Computed values

Within r²SCAN, Ba2Li6MgO6 in R-3, no. 148 is found to have an enthalpy of formation of -2.22 eV/atom. C3Hf4Sb2 in P-3m1, no. 164 (nonmagnetic calculation) was studied in r²SCAN, where its enthalpy of formation equals -0.88 eV/atom. Within HSE06, SiSnSr4 in R-3m, no. 166 is found to have an enthalpy of formation of -0.52 eV/atom. In experiments on AgI (hexagonal, P63mc), the formation enthalpy is -14.9 kcal/mol. Within HSE06+D3, AgI in P4/nmm is found to have an enthalpy of formation of -0.26 eV/atom. O24S2Se4Sn3 in P2_1/c, no. 14 was studied in r2SCAN+rVV10, where its enthalpy of formation equals -1.11 eV/atom. calcite lutetium borate was studied in r²SCAN, where its enthalpy of formation equals -3.32 eV/atom. Within r²SCAN, NaCuZnTe2 in P3m1 is found to have an enthalpy of formation of -0.56 eV/atom. Within r2SCAN+rVV10, GeSb2Te5 in Pnma is found to have an enthalpy of formation of -0.02 eV/atom. hafnium(IV) nitride in Imma, no. 74 was studied in GGA-PBEsol, where its enthalpy of formation equals -1.70 eV/atom. Within r²SCAN, Al7Ga2Mn8Sn in P4/nmm, no. 129 is found to have an enthalpy of formation of -0.23 eV/atom. AsMnNTh in P4/nmm, no. 129 was studied in r²SCAN, where its enthalpy of formation equals -1.44 eV/atom. Co4Ir5 in Immm was studied in r²SCAN, where its enthalpy of formation equals 0.07 eV/atom. Within r²SCAN, ZrTa4H2S in P4/nmm is found to have an enthalpy of formation of -0.48 eV/atom. Within r²SCAN, CuIrNi4TaTe2 in C2/m, no. 12 is found to have an enthalpy of formation of -0.30 eV/atom. Rb2Cu2TeS in Immm was studied in r²SCAN, where its enthalpy of formation equals -0.70 eV/atom. Ni2SnV in Cmcm, no. 63 was studied in r²SCAN, where its enthalpy of formation equals -0.05 eV/atom. Within r²SCAN, Hf12N9Zn8 in P3, no. 143 (nonmagnetic calculation) is found to have an enthalpy of formation of -1.18 eV/atom. Within r2SCAN+rVV10, Ga(NH3)(NH2)F2 in Pc is found to have an enthalpy of formation of -1.14 eV/atom. KTaWO6 in Cc was studied in HSE06, where its enthalpy of formation equals -2.47 eV/atom. Within r²SCAN, BaCaH4 in P-1, no. 2 is found to have an enthalpy of formation of -0.61 eV/atom. Fe3Ga2 in C2/m, no. 12 was studied in r²SCAN, where its enthalpy of formation equals -0.07 eV/atom. Within r²SCAN, O4UY in I4_1/amd, no. 141 is found to have an enthalpy of formation of -3.76 eV/atom. Within r²SCAN, As2O9Zr2 in Cmce, no. 64 is found to have an enthalpy of formation of -2.45 eV/atom. LaSe2U in R-3m, no. 166 was studied in r²SCAN, where its enthalpy of formation equals -1.84 eV/atom.